We ran PBE+D3(BJ) on MoReSe4 (Cm, monoclinic) and found that its V/N is 19.6 Å^3/atom. When In2AlGaSb3As (Amm2, orthorhombic) is calculated with LDA, the V/N is 29.2 Å^3/atom. We ran MACE-MPA-0 (machine-learned potential) on SrCaTi2O6 (R3m) and found that its V/N is 12.2 Å^3/atom. We ran rSCAN on Ta2WMo2 (Fmmm, orthorhombic) (+3% biaxial strain in the (001) plane) and found that its V/N is 17.0 Å^3/atom.